formula, symmetry, case, theory, remark, result
NbNi8, "I4/mmm, No. 139", -, HSE06 hybrid DFT, -, density of states within about 0.2 eV of the Fermi level 0.328 states/eV per atom; spin polarisation near the Fermi level -18.72 %; largest spin moment on one atom 0.605 μB
Ir3Ni, "Pmmm, No. 47", -, DFT (PBEsol), -, lowest optical phonon at the zone centre (negative if imaginary) 114.5 cm⁻¹
AlCa5Ga2, "Fmmm, No. 69", "neutral Ca vacancy (V_Ca) (14-fold site), 32-atom cell, chemical potentials of the pure elements", SevenNet-l3i5 (machine-learned potential), -, defect formation energy 1.41 eV
GeSc4Te4, "C2/m, No. 12", -, PET-MAD-S 1.6 (machine-learned potential), -, shear modulus (Hill average) 34.59 GPa; Young's modulus (Hill average) 82.70 GPa; Poisson's ratio (Hill average) 0.196; longitudinal speed of sound in a polycrystal 4.182 km/s; transverse speed of sound in a polycrystal 2.573 km/s; elastic Debye temperature 282.0 K
MgO3Si ilmenite, -, "substitutional Br on the O site (Br_O), 4.17% Br doping", r2SCAN meta-GGA, -, net spin moment of the cell 1 μB; largest spin moment on one atom 0.189 μB
As3SbTe4Y8, "R-3m, No. 166", "neutral Y self-interstitial (Y_i), 32-atom supercell", r2SCAN meta-GGA, -, density of states within about 0.4 eV of the Fermi level 0.454 states/eV per atom
AgHfZr, "I4mm, No. 107", "(110) surface plane, 11.3 Å thin film", rev-vdW-DF2, -, density of states within about 0.2 eV of the Fermi level 1.138 states/eV per atom
Pt2Ta, -, "slab model of the (001) surface, slab thickness of about 10 Å", HSE06 hybrid DFT, -, calculated band gap 0.00 eV
MgTaIrZn, F-43m, "(110) surface, 17.7 Å film", GAM, doubtful: it includes the strain energy of another functional's geometry, surface energy 2.12 J/m2
Hg2Te3Zn, "Cc, No. 9", "(010) surface plane, 6.8 Å thin film", HSE06 hybrid DFT, -, mean distance to the nearest neighbour 2.672 Å; distance between the film's outermost nuclei 4.971 Å; shortest distance between two atoms 2.601 Å
Au3Pd3Sc, "R-3, No. 148", "(10-11) surface plane, 11.8 Å thin film", v2-sregTM, -, density of states within about 0.2 eV of the Fermi level 0.442 states/eV per atom
AgMg5Rh, "P4/mmm, No. 123", -, mBEEF, -, density of states within about 0.4 eV of the Fermi level 0.395 states/eV per atom
Ru5TaTi4, "P4/mmm, No. 123", "(110) surface plane, 4.3 Å thin film", DFT (PBEsol), -, work function 4.46 eV
Ta2Nb4CN5, P-6m2, "P substituting for N (site 1 of 3), 1 in 20", r2SCAN+D3(BJ), -, substitution energy 3.05 eV
Pd12Sn3W, "P4/mmm, No. 123", "substitutional Pt on the Pd site (Pt_Pd) (site 3 of 5), 4.17% Pt doping", DFT (PBEsol), -, density of states within about 0.4 eV of the Fermi level 0.500 states/eV per atom
Mg8PSe7, "Cm, No. 8", distant dopant pair, PBEsol+SOC, -, "net spin moment of the cell 1.996 μB; largest spin moment on one atom 0.297 μB; largest orbital moment on one atom, in size 0.002 μB"
ordered Cd0.5Mg0.375Zn0.125O, "P1, No. 1", -, HSEsol, -, calculated band gap 2.12 eV
ordered Ga0.75Al0.25Sb, "C2221, No. 20", "neutral Ga-on-Sb antisite defect (Ga_Sb) (next to 2 Al and 2 Ga), 32-atom cell, chemical potentials of the pure elements", r2SCAN+D3(BJ)-ATM, -, defect formation energy 1.77 eV
Hf5S7Se3, -, sheet, HISS, -, ionization energy 6.96 eV
Fe4ScTa, "F-43m, No. 216", "substitutional Zr on the Ta site (Zr_Ta), 1 out of 4", HSE06 hybrid DFT, -, substitution energy -0.48 eV
FeCo2NiB4, Pm, "Ru substituting for Fe, 1 in 4", HSE06 hybrid DFT, -, substitution energy -0.98 eV
LaAg2Sn2, I4/mmm, "(100) surface, 6.8 Å film", DFT (PBEsol), doubtful, density of states within about 0.2 eV of the Fermi level 0.591 states/eV per atom
ZnTe, P6422, "Pb substituting for Zn, 1 in 12", MACE-MPA-0+D3(BJ) (machine-learned potential), -, substitution energy 0.51 eV
Pd5Au4Ag2, P-1, -, HSE06 hybrid DFT, -, calculated band gap 0.00 eV